Computed values

- (110) face of bare tungsten, ordered monolayer of the carboxylic acid C12H24O3 (R-COOH → RCOO* + ½ H2, R = 11-hydroxyundecyl): r2SCAN+rVV10 on rev-vdW-DF2 geometries (remark: not checked against measurements; a small difference, which magnifies errors) reaction energy per added molecule (on going from 4.04 to 4.72 per nm², negative if favourable) -3.4 eV
- bare molybdenum(110), inhibitor layer of acetylacetone (enol) (bound by Hacac → C5H7O2* + ½ H2), supercell area of 1.54 nm²: r2SCAN+rVV10 (remark: this method missed its lab check on layers' densities and losses; this form may be reached only by further steps) reaction energy per added molecule (from 0 to 0.7 per nm²) -3.29 eV, reaction energy per added molecule (from 0.7 to 1.3 per nm²) -3.33 eV, reaction energy per added molecule (from 1.3 to 2 per nm²) -3.33 eV, reaction energy per added molecule (from 2 to 2.6 per nm²) -2.66 eV, reaction energy per added molecule (from 2.6 to 3.3 per nm²) -1.35 eV, reaction energy per added molecule (from 3.3 to 3.9 per nm²) -0.04 eV
- clean Cu2O(111) surface, ordered monolayer of the alcohol C18H38O (R-OH → RO* + H*, R = octadecyl, H* on a surface anion): optB88-vdW on rev-vdW-DF2 geometries (remark: not checked against measurements; a non-stoichiometric surface may be more stable; a small difference, which magnifies errors; at one density or more, not every molecule is bonded to the surface; at one density or more, protons moved, so the layer isn't quite the equation's product; at one density or more, includes a rearrangement of the surface) reaction energy per added molecule (on going from 3.23 to 4.84 per nm², negative if favourable) -3.1 eV
- bare Cu(111), ordered monolayer of the sulfonic acid C12H26O3S (R-SO3H → RSO3* + ½ H2, R = dodecyl): r2SCAN+rVV10 on rev-vdW-DF2 geometries (remark: not checked against measurements; a small difference, which magnifies errors) reaction energy per added molecule (on going from 3.64 to 4.55 per nm², negative if favourable) -2.4 eV, reaction energy per added molecule (on going from 4.55 to 5.21 per nm², negative if favourable) -1.9 eV
- clean α-Al2O3(0001) surface, ordered monolayer of the carboxylic acid C12H24O2 (R-COOH → RCOO* + H*, R = undecyl, H* on a surface anion): optB88-vdW on rev-vdW-DF2 geometries (remark: not checked against measurements; a small difference, which magnifies errors) reaction energy per added molecule (on going from 2.56 to 3.41 per nm², negative if favourable) -4.5 eV, reaction energy per added molecule (on going from 3.41 to 5.11 per nm², negative if favourable) -3.2 eV
- bare monoclinic HfO2(-111) substrate, ordered monolayer of the carboxylic acid C7H6O2 (R-COOH → RCOO* + H*, R = phenyl, H* on a surface anion): r2SCAN+rVV10 on rev-vdW-DF2 geometries (remark: not checked against measurements; a small difference, which magnifies errors) reaction energy per added molecule (on going from 2.29 to 4.58 per nm², negative if favourable) -2.2 eV
- bare Ru(0001), inhibitor layer of pinacolborane (bound by HBpin → BC6H12O2* + ½ H2), 1.57 nm² cell: optB88-vdW//r2SCAN+rVV10 (remark: r2SCAN+rVV10 missed its lab check on layers' densities and losses) reaction energy per added molecule (from 0 to 0.6 per nm²) -1.27 eV, reaction energy per added molecule (from 0.6 to 1.3 per nm²) -1.19 eV, reaction energy per added molecule (from 1.3 to 1.9 per nm²) -1.14 eV, reaction energy per added molecule (from 1.9 to 2.5 per nm²) -0.51 eV, reaction energy per added molecule (from 2.5 to 3.2 per nm²) 2.40 eV
- bare C54-TiSi2(001), inhibitor layer of ethanol (bound by EtOH → C2H5O* + H*), 1.57 nm² cell: rev-vdW-DF2//r2SCAN+rVV10 (remark: r2SCAN+rVV10 missed its lab check on layers' densities and losses; the slab has a lower form) reaction energy per added molecule (from 0 to 0.6 per nm²) -2.06 eV, reaction energy per added molecule (from 0.6 to 1.3 per nm²) -2.10 eV, reaction energy per added molecule (from 1.3 to 1.9 per nm²) -1.91 eV, reaction energy per added molecule (from 1.9 to 2.6 per nm²) -1.88 eV, reaction energy per added molecule (from 2.6 to 3.2 per nm²) -1.80 eV, reaction energy per added molecule (from 3.2 to 3.8 per nm²) -1.90 eV
- α-cristobalite SiO2(101) surface with 4.9 single silanol groups per nm², ordered monolayer of the silanetriol C12H25F3O3Si (O-H* + R-Si(OH)3 → O-Si(OH)2R* + H2O, R = 12,12,12-trifluorododecyl): optB88-vdW on rev-vdW-DF2 geometries (remark: not checked against measurements; the silanes aren't cross-linked; a small difference, which magnifies errors) reaction energy per added molecule (on going from 2.45 to 4.90 per nm², negative if favourable) -2.1 eV
- Si(111), with one H on each top Si atom, ordered monolayer of the alkene C14H12 (Si-H* + R-CH=CH2 → Si-CH2CH2R*, R = biphenyl-4-yl): optB88-vdW on rev-vdW-DF2 geometries (remark: not checked against measurements; a small difference, which magnifies errors) reaction energy per added molecule (on going from 3.13 to 3.91 per nm², negative if favourable) -3.0 eV, reaction energy per added molecule (on going from 3.91 to 5.21 per nm², negative if favourable) -0.9 eV
- clean TiN(100), inhibitor layer of trimethoxy(propyl)silane (bound by Si(nPr)(OMe)3 → SiC5H13O2* + CH3O*), supercell area of 1.78 nm²: rev-vdW-DF2//r2SCAN+rVV10 (remark: r2SCAN+rVV10 missed its lab check on layers' densities and losses; its electronic state is in doubt) reaction energy per added molecule (from 0 to 0.6 per nm²) -1.57 eV, reaction energy per added molecule (from 0.6 to 1.1 per nm²) -1.71 eV, reaction energy per added molecule (from 1.1 to 1.7 per nm²) -1.32 eV, reaction energy per added molecule (from 1.7 to 2.2 per nm²) 0.31 eV
- anatase-type TiO2 with a clean exposed (101) plane, ordered monolayer of the thiol C4H10S (R-SH → RS* + H*, R = butyl, H* on a surface anion): optB88-vdW on rev-vdW-DF2 geometries (remark: not checked against measurements; a small difference, which magnifies errors; at one density or more, protons moved, so the layer isn't quite the equation's product) reaction energy per added molecule (on going from 2.58 to 3.45 per nm², negative if favourable) -0.9 eV, reaction energy per added molecule (on going from 3.45 to 5.17 per nm², negative if favourable) -1.2 eV
- bare Au(111), ordered monolayer of the carboxylic acid C5H10O2 (R-COOH → RCOO* + ½ H2, R = butyl): rev-vdW-DF2 (remark: not checked against measurements; without the herringbone reconstruction; a small difference, which magnifies errors) reaction energy per added molecule (on going from 3.92 to 4.58 per nm², negative if favourable) 0.3 eV, reaction energy per added molecule (on going from 4.58 to 5.49 per nm², negative if favourable) -0.3 eV
- bare wurtzite ZnO(10-10), ordered monolayer of the thiol C18H38S (R-SH → RS* + H*, R = octadecyl, H* on a surface anion): optB88-vdW on rev-vdW-DF2 geometries (remark: not checked against measurements; a small difference, which magnifies errors) reaction energy per added molecule (on going from 2.98 to 3.98 per nm², negative if favourable) -3.9 eV, reaction energy per added molecule (on going from 3.98 to 4.47 per nm², negative if favourable) -2.9 eV
- amorphous Si3N4 surface with 4.3 F atoms and 4.3 NH groups per nm², inhibitor layer of aniline (bound by aniline → C6H6N* + H*, opening a bond of the surface), supercell area of 1.16 nm²: rev-vdW-DF2//r2SCAN+rVV10 (remark: r2SCAN+rVV10 missed its lab check on layers' densities and losses; one patch of a glass that a learned potential made; the slab has a lower form; this layer may not form) reaction energy per added molecule (from 0 to 0.9 per nm²) -1.33 eV, reaction energy per added molecule (from 0.9 to 1.7 per nm²) -1.17 eV, reaction energy per added molecule (from 1.7 to 2.6 per nm²) -0.98 eV, reaction energy per added molecule (from 2.6 to 3.4 per nm²) -0.82 eV, reaction energy per added molecule (from 3.4 to 4.3 per nm²) -0.40 eV